DFT results

Co(0001) (clean surface), ordered monolayer of the thiol C11H22S (R-SH → RS* + ½ H2, R = undec-10-enyl); BEEF-vdW on rev-vdW-DF2 geometries (remark: this kind of calculation missed its lab check); surface density that minimises the energy per adsorbed molecule (3.81, 4.76 and 5.44 compared): 3.81 molecules/nm²
Pt(111) (clean surface), ordered monolayer of the sulfonic acid C18H38O3S (R-SO3H → RSO3* + ½ H2, R = octadecyl); optB88-vdW on rev-vdW-DF2 geometries (remark: this kind of calculation missed its lab check; at one density or more, includes a rearrangement of the surface); surface density that minimises the energy per adsorbed molecule (3.75, 4.28 and 5 compared): 4.28 molecules/nm²
bare RuAl(110), ordered monolayer of the alcohol C18H38O (R-OH → RO* + ½ H2, R = octadecyl); r²SCAN+rVV10 on rev-vdW-DF2 geometries (remark: this kind of calculation missed its lab check; r2SCAN+rVV10's magnetism here may be an artefact); surface density that minimises the energy per adsorbed molecule (3.19, 3.99 and 5.32 compared): 3.99 molecules/nm²
bare RuO2(110), ordered monolayer of C6H6O (R-OH → RO* + H*, R = phenyl, H* on a surface anion); optB88-vdW on rev-vdW-DF2 geometries (remark: this kind of calculation missed its lab check; r2SCAN+rVV10's magnetism here may be an artefact; at one density or more, without spin, though the layer may be magnetic); surface density that minimises the energy per adsorbed molecule (2.55, 3.4 and 5.1 compared): 2.55 molecules/nm²
diamond(111) fully terminated by H, one H per top-layer C atom, ordered monolayer of the alkyne C14H26 (C-H* + R-C≡CH → C-CH=CHR*, R = dodecyl); rev-vdW-DF2 (remark: this kind of calculation missed its lab check); surface density that minimises the energy per adsorbed molecule (3.65, 4.56 and 5.21 compared): 4.56 molecules/nm²
bare anatase TiO2(101), ordered monolayer of the sulfonic acid C10H5F17O3S (R-SO3H → RSO3* + H*, R = 1H,1H,2H,2H-perfluorodecyl, H* on a surface anion); BEEF-vdW on rev-vdW-DF2 geometries (remark: this kind of calculation missed its lab check); surface density that minimises the energy per adsorbed molecule (2.07, 2.58 and 3.45 compared): 3.45 molecules/nm²
bare AlN(10-10), ordered monolayer of the amine C10H6F17N (R-NH2 → RNH2*, R = 1H,1H,2H,2H-perfluorodecyl); rev-vdW-DF2 (remark: this kind of calculation missed its lab check; at one density or more, protons moved, so the layer isn't quite the equation's product); surface density that minimises the energy per adsorbed molecule (2.16, 2.59 and 3.24 compared): 2.16 molecules/nm²
Au(111) (clean surface), ordered monolayer of the phosphonic acid C11H25O3P (R-PO(OH)2 → RPO3H* + ½ H2, R = undecyl); optB88-vdW on rev-vdW-DF2 geometries (remark: this kind of calculation missed its lab check; without the herringbone reconstruction); surface density that minimises the energy per adsorbed molecule (3.43, 3.92 and 4.58 compared): 4.58 molecules/nm²
bare β-Ga2O3(010), ordered monolayer of the sulfonic acid C18H38O3S (R-SO3H → RSO3* + H*, R = octadecyl, H* on a surface anion); BEEF-vdW on rev-vdW-DF2 geometries (remark: this kind of calculation missed its lab check); surface density that minimises the energy per adsorbed molecule (1.46, 2.91 and 4.37 compared): 1.46 molecules/nm²
Ru(0001) (clean surface), ordered monolayer of the carboxylic acid C7H5F9O2 (R-COOH → RCOO* + ½ H2, R = 1H,1H,2H,2H-perfluorohexyl); optB88-vdW on rev-vdW-DF2 geometries (remark: this kind of calculation missed its lab check); surface density that minimises the energy per adsorbed molecule (2.27, 2.65 and 3.17 compared): 3.17 molecules/nm²
Si(111), with one OH on each top Si atom, ordered monolayer of the aminosilane C16H37NSi (O-H* + R-SiMe2(NMe2) → O-SiMe2R* + HNMe2, R = dodecyl); BEEF-vdW on rev-vdW-DF2 geometries (remark: this kind of calculation missed its lab check; at one density or more, includes a rearrangement of the surface); surface density that minimises the energy per adsorbed molecule (2.23, 2.61 and 3.13 compared): 2.61 molecules/nm²
bare (10$\bar{1}$0)-oriented GaN surface, ordered monolayer of the sulfonic acid C18H38O3S (R-SO3H → RSO3* + H*, R = octadecyl, H* on a surface anion); BEEF-vdW on rev-vdW-DF2 geometries (remark: this kind of calculation missed its lab check); surface density that minimises the energy per adsorbed molecule (2.43, 3.04 and 4.06 compared): 3.04 molecules/nm²
bare (110)-oriented NiAl surface, ordered monolayer of the sulfonic acid C6H6O3S (R-SO3H → RSO3* + ½ H2, R = phenyl); rev-vdW-DF2 (remark: this kind of calculation missed its lab check); surface coverage giving the lowest energy per molecule, out of 3.46 and 4.33: 3.46 molecules/nm²
Ni(111) (clean surface), ordered monolayer of the phosphonic acid C2H7O3P (R-PO(OH)2 → RPO3H* + ½ H2, R = ethyl); r²SCAN+rVV10 on rev-vdW-DF2 geometries (remark: this kind of calculation missed its lab check); surface density that minimises the energy per adsorbed molecule (3.21, 3.85 and 4.81 compared): 4.81 molecules/nm²
bare tetragonal SrTiO3(001), TiO2-ended, ordered monolayer of the alcohol C4H10O (R-OH → RO* + H*, R = butyl, H* on a surface anion); r²SCAN+rVV10 on rev-vdW-DF2 geometries (remark: this kind of calculation missed its lab check; at one density or more, protons moved, so the layer isn't quite the equation's product); surface coverage giving the lowest energy per molecule, out of 3.3 and 4.95: 3.30 molecules/nm²
Rh(111) (clean surface), ordered monolayer of the phosphonic acid C12H27O3P (R-PO(OH)2 → RPO3* + H2, R = dodecyl); rev-vdW-DF2 (remark: this kind of calculation missed its lab check); surface density that minimises the energy per adsorbed molecule (3.22, 4.02 and 4.6 compared): 4.02 molecules/nm²